Computed values

Rb3Sr2NpO6 [#12]; r2SCAN+U; mean Bader charge (Rb) 0.81 e; mean Bader charge (Sr) 1.57 e; mean Bader charge (Np) 2.60 e; mean Bader charge (O) -1.36 e
Ge2AsTe3 [#71]; r2SCAN+rVV10; mean Bader charge (Ge) 0.35 e; mean Bader charge (As) 0.01 e; mean Bader charge (Te) -0.24 e
Cr5Te6Se2 [#12]; r2SCAN; mean Bader charge (Cr) 1.04 e; mean Bader charge (Te) -0.61 e; mean Bader charge (Se) -0.78 e
Ti5Ge2Sb [#140]; r2SCAN; mean Bader charge (Ti) 1.03 e; mean Bader charge (Ge) -1.64 e; mean Bader charge (Sb) -1.85 e
In2Ga2Sn [#12]; r2SCAN; mean Bader charge (In) 0.14 e; mean Bader charge (Ga) -0.07 e; mean Bader charge (Sn) -0.12 e
C9H15NO [#4]; r2SCAN+rVV10; mean Bader charge (C) 0.22 e; mean Bader charge (H) 0.04 e; mean Bader charge (O) -1.28 e; mean Bader charge (N) -1.32 e
YPSe3S [P-1]; r2SCAN+rVV10; mean Bader charge (Y) 1.98 e; mean Bader charge (P) 0.73 e; mean Bader charge (Se) -0.60 e; mean Bader charge (S) -0.91 e
Ti4Pd3Pt [#47]; r2SCAN; mean Bader charge (Ti) 1.38 e; mean Bader charge (Pd) -1.29 e; mean Bader charge (Pt) -1.66 e
TiPd2Pt [Cmcm]; r2SCAN; mean Bader charge (Ti) 1.63 e; mean Bader charge (Pd) -0.39 e; mean Bader charge (Pt) -0.85 e
Y6AgIn3 [#11]; r2SCAN; mean Bader charge (Y) 1.28 e; mean Bader charge (Ag) -2.20 e; mean Bader charge (In) -1.82 e
CH3KO4S [#14]; r2SCAN+rVV10; mean Bader charge (K) 0.90 e; mean Bader charge (H) 0.06 e; mean Bader charge (C) 0.40 e; mean Bader charge (O) -1.38 e; mean Bader charge (S) 4.01 e
Ca3HfZr2N6 [#12]; r2SCAN; mean Bader charge (Ca) 1.43 e; mean Bader charge (Hf) 2.37 e; mean Bader charge (Zr) 2.32 e; mean Bader charge (N) -1.88 e